Simulation summary

crystal & space group & theory & energy of formation [eV/atom] \\
\hline
triclinic MgCdZn$_4$S$_2$Se$_4$ & No. 1 & MACE-MPA-0 (machine-learned potential) & -0.81 \\